DFT-HSE06 predicts that Hg4Mg8TeS7Se4 [P3m1] (remark: doubtful: it includes the strain energy of another functional's geometry) has an excess enthalpy over a mechanical mixture of P3m1 HgMg2S2Se and P3m1 HgMg2Te2Se of 2.091 meV atom⁻¹.